DFT results

We ran rev-vdW-DF2 on CH$_2$C(CH$_2$)OH* dissociation to CH$_2$C(CH)OH* + H* at the (111) surface of iridium (remark: not checked against measurements) and found that its reaction energy with each species adsorbed separately is -0.06 eV.
We ran HSE06 on r²SCAN geometries on a Ga atom (bonded to 4 O and 1 H; to 4 O without the defect; 1.83 Å from the defect) at an O vacancy holding one H (charge +1; as H on metal; the missing O was bonded to 1 In, 1 Ga and 2 Zn; nearest metals Ga at 1.8 Å, Zn at 1.9 Å, In at 2.4 Å, Zn at 2.6 Å and Ga at 3.6 Å) in amorphous 1:3:2 indium-gallium-zinc oxide (remark: such values missed their lab check; a learned potential made the glass) and found that its C_Q(⁷¹Ga) is 15.3 MHz.
When an O atom (in C4H11OSi; bonded to C and Si) of reacted SiMe3(OEt) (split into C4H11OSi (on Ru) and CH3 (on Ru)) on bare (0001)-oriented ruthenium surface (coverage 0.99 per nm²) is calculated with r²SCAN ΔSCF on r²SCAN+rVV10 geometries (remark: not checked against measurements; other products may be lower), the core-level O 1s binding-energy shift (relative to O bonded to C and Si in gaseous SiMe3(OEt), after adding the adsorbate-free surface's work function) is -0.99 eV, the initial-state part of the O 1s shift (relative to O bonded to C and Si in gaseous SiMe3(OEt), after adding the adsorbate-free surface's work function) is 1.36 eV and the final-state (screening) part of the O 1s shift (relative to O bonded to C and Si in gaseous SiMe3(OEt), after adding the adsorbate-free surface's work function) is -2.35 eV.
When the aqueous cleavage of the Si-N bond of Si(NH2)2(OH)-NHSiH3 (a cluster model of silicon nitride) by H2O2 (keeping its O-O bond) (3 further explicit waters, etchant at 1 mol/L, associative path) is calculated with LC-ωPBE-D3(BJ)/SMD//B3LYP-D4 (remark: this method missed its lab check; ωB97M-V's Si-N barriers are far below those from measured etch rates), the Gibbs free energy of activation ΔG‡ at 25 °C for the greatest climb from the reactants or any previously reached minimum is 63.1 kJ/mol and the log₁₀(k$_{TST}$/s⁻¹) per bond (25 °C, [etchant] = 1 M) is 1.7.
We ran r²SCAN+rVV10 on Gd-doped wurtzite AlN with Gd on 33.3% of cation sites ((0001) film at 0% biaxial strain, one quasi-random Al32Gd16N48 cell) and found that its average AIM (Bader) charge of Al is 2.48 e, its average AIM (Bader) charge of Gd is 1.85 e and its average AIM (Bader) charge of N is -2.27 e.
When diffusion of interstitial Na in cubic scandium sesquioxide (path: the lowest for long-range travel, charge +1) is calculated with PBEsol (remark: not checked against measurements), the barrier height for migration is 1.50 eV, the pressure derivative of the migration barrier, dE_m/dP is 5.1 Å3, the biaxial strain sensitivity of the activation energy for migration, (001) plane, tension positive, signed minimum over orientations is -126 meV/%, the biaxial strain sensitivity of the activation energy for migration, (001) plane, tension positive, signed maximum over orientations is -13 meV/%, the smallest signed change in migration barrier per unit tensile strain over all orientations, uniaxial stress along [110] is -100 meV/% and the (∂E$_m$/∂ε)_max over orientations, uniaxial stress along [110], tension positive is 39 meV/%.
When an Er-for-Zn substitution in IGZO in R3m, no. 160 is calculated with r2SCAN, the net atomic charge of Er from Bader analysis, defect charge state +1 is 2.14 e.
We ran transition-state theory on optB88-vdW//r²SCAN+rVV10 on pinacolborane adsorbed on amorphous SiO2 with 4.1 OH per nm² (1.45 nm² cell) (remark: not checked against measurements; one patch of a glass that a learned potential made; the slab has a lower form) and found that its Arrhenius activation energy E$_a$,des for desorption of the intact molecule, T = 250 °C is 1.11 eV, its log10 of the molecular desorption rate constant in s⁻¹ at 150 °C is 4.1, its log10 of the molecular desorption rate constant in s⁻¹ at 250 °C is 6.7, its log10 of the molecular desorption rate constant in s⁻¹ at 350 °C is 8.3 and its log10 of the molecular desorption rate constant in s⁻¹ at 450 °C is 9.6.
We ran r2SCAN on an O atom (bonded to 2 In, 1 Ga and 1 Zn; 2.96 Å from the defect) at interstitial H (charge -1; as H on metal; nearest metals Zn at 1.7 Å, Zn at 1.8 Å, Zn at 2.7 Å, Zn at 3.1 Å and Zn at 3.2 Å) in amorphous 5:1:6 indium-gallium-zinc oxide (remark: such values missed their lab check; a learned potential made the glass; usually not the lowest form at this charge) and found that its ¹⁷O quadrupole coupling constant (C_Q) is -2.62 MHz and its η$_Q$ is 0.50.
We ran r²SCAN-D4/SMD//B3LYP-D4 on the aqueous cleavage of the Si-O bond of SiF3-OSi(OH)3 (a cluster model of SiO2) by HO2⁻ (keeping its O-O bond) (3 further explicit waters, etchant at 1 mol/L, associative path) (remark: this method missed its lab check) and found that its ΔG‡ at 25 °C (maximum rise in G from the reactants or any prior on- or off-path minimum) is 50.1 kJ/mol and its log₁₀(k$_{TST}$/s⁻¹) per bond (25 °C, [etchant] = 1 M) is 4.0.
We ran r²SCAN+rVV10 on a Pbcn HfO$_2$ (111) slab in vacuum (5 cation layers) (indexed on a 4.9 × 5.7 × 5.2 Å cell, with 4 H2O taken up on each face per 48 Å² cell) (remark: not checked against measurements; some molecules are loosely bound and turn easily; sensitive to the arrangement of H; the k-mesh can miss a band edge) and found that its electron affinity from the bulk band edge for the surface with the higher vacuum level is 1.92 eV and its electron affinity (EA) based on the bulk conduction band edge, on the side where the vacuum level is lower is 1.50 eV.
We ran optB86b-vdW on r²SCAN geometries on diffusion of N-site Ru via N vacancies in TaTiN$_2$ in I4$_1$/amd, no. 141 (an ordered alloy) (remark: not checked against measurements; activation energies built on it missed their lab check) and found that its migration barrier in all three dimensions is 2.23 eV and its highest saddle-point energy for solute jumps, relative to the most stable solute–vacancy pair is 2.23 eV.